Computed values

At the SOGGA level, hexagonal platinum telluride Pt2Te (P6_3/mmc, no. 194) shows a heat of formation of -0.15 eV atom⁻¹.
At the DD-r²SCANH level, orthorhombic cesium titanium selenide Cs2TiSe3 (Cmcm, no. 63) (using the Cs2ZrSe3 cell parameters) shows a theoretical minimum direct band gap of 2.887 eV.
At the DFT-PBEsol level, FeCoSn2Si2 (C2) shows a theoretical VBM–CBM gap of 0.00 eV.
At the DD-RSH-CAM level, triclinic In4S2Te3Se (P1, no. 1) (+2% isotropic strain within the (010) plane) shows a theoretical VBM–CBM gap of 2.19 eV.
According to DFT-r2SCAN, tetragonal SnSi6C (P-42m, no. 111) (-2.4% isotropic strain within the (001) plane) has a cell volume per atom of 18.1 A^3/atom.
At the MACE-MPA-0 (machine-learned potential) level, cubic Mn-Au-Ga compound MnAu2Ga (Fm-3m, no. 225) (+2.4% uniaxial strain parallel to [110]) (remark: without LO-TO splitting) shows a highest phonon wavenumber at q = 0 (without LO–TO splitting) of 156 1/cm.
At the PBEsol+D3(BJ) level, rhombohedral silver sodium bismuth bromide AgNa2BiBr6 (R3, no. 146) shows a direction-averaged hole mass mh (harmonic mean) of 0.838 m_0.
At the DFT-r2SCAN level, monoclinic strontium silver selenide Sr2Ag2Se3 (C2/m, no. 12) shows an average electron effective mass of 0.18 m_0.
At the PET-OMat-S (machine-learned potential) level, tetragonal Cd-Sc-Ag compound CdSc2Ag (P4/mmm, no. 123) (using the CdY2Ag cell parameters) shows a wavenumber of the lowest-lying optical phonon at the Brillouin zone centre (negative if imaginary) of 61.35 1/cm.
According to DFT-r2SCAN, NbMnRu2 (P4/mmm) has a wavenumber of the lowest-lying optical phonon at the Brillouin zone centre (negative if imaginary) of 141.2 1/cm.
According to Hartree-Fock, rhombohedral sodium rhodium selenide NaRhSe2 (R3m, no. 160) has a cell volume per atom of 21.8 A^3/atom.
According to optB88-vdW, triclinic Zr-Au-Ga-Sn compound ZrAuGaSn (P-1, no. 2) has a DOS within ~0.4 eV of EF of 0.433 states/eV per atom.
According to GFN1-xTB (tight binding), Ga2Al2P3Sb (R3m) (+6.75% shear strain between [0001] and [1-100]) has a wavenumber of the lowest-lying optical phonon at the Brillouin zone centre (negative if imaginary) of 25.50 1/cm.
At the DFT-PBEsol level, MgCd4S2Te3 (R3m) shows a C44 of 12.30 GPa, a Poisson's ratio νH in the Hill approximation of 0.358, a polycrystalline longitudinal sound velocity of 3.552 km/s, a transverse sound velocity vt of the polycrystalline aggregate of 1.672 km/s and a Debye temperature from elastic wave velocities of 180.5 K.
At the DFT-PBEsol level, tetragonal Ca-Hf-Nb-Ir compound CaHfNbIr2 (I-4m2, no. 119) shows a C33 of 215.2 GPa, a C44 of 39.06 GPa, a direction-averaged Drude plasma frequency of 3.281 eV, a free-carrier plasma energy in the ab plane of 3.270 eV, a bare c-axis plasma frequency ωp,c of 3.303 eV and a direction-averaged ρλ of 18.76 10⁻¹⁶ Ω m².
According to DFT-PBEsol, orthorhombic indium gallium antimonide InGaSb2 (Pmm2, no. 25) has an a-axis lattice constant of 5.650 angstrom, a b lattice parameter of 5.655 angstrom, a unit-cell edge length c of 3.130 angstrom, a crystallographic density Dx of 7.108 g/cm³ and a mean nearest-neighbour (NN) spacing of 2.948 angstrom.